Calculated properties

Sc-Rh-Pd-Ga compound ScRh₄PdGa₂ (P4/mmm); r2SCAN; zz component of the Pd electric-field-gradient tensor in its principal axis system: 0.27 ×10²¹ V/m²; EFG asymmetry (Pd): 0.00; absolute value of the nuclear quadrupole coupling constant of palladium: 4.23 MHz; highest pure quadrupole resonance frequency of palladium: 1.27 MHz
Ca-Cu-Zn compound CaCu₄Zn (F-43m); r2SCAN; zz component of the Ca electric-field-gradient tensor in its principal axis system: 0.00 ×10²¹ V/m²; zz component of the Cu electric-field-gradient tensor in its principal axis system: -5.27 ×10²¹ V/m²; EFG asymmetry (Cu): 0.00; absolute value of the nuclear quadrupole coupling constant of copper: 28.0 MHz; highest pure quadrupole resonance frequency of copper: 14.0 MHz; zz component of the Zn electric-field-gradient tensor in its principal axis system: 0.00 ×10²¹ V/m²
ordered Zn₂Ga₀.₅Al₂.₅ (C2/m); r2SCAN; zz component of the Ga electric-field-gradient tensor in its principal axis system: -1.35 ×10²¹ V/m²; EFG asymmetry (Ga): 0.37; absolute value of the nuclear quadrupole coupling constant of gallium: 5.57 MHz; highest pure quadrupole resonance frequency of gallium: 2.85 MHz
C11H6AgNO4 (P-1); r2SCAN+rVV10; zz component of the Ag electric-field-gradient tensor in its principal axis system: 11.5 ×10²¹ V/m²; EFG asymmetry (Ag): 0.86; zz component of the N electric-field-gradient tensor in its principal axis system: -6.84 ×10²¹ V/m²; EFG asymmetry (N): 0.06; absolute value of the nuclear quadrupole coupling constant of nitrogen: 3.38 MHz; highest pure quadrupole resonance frequency of nitrogen: 2.58 MHz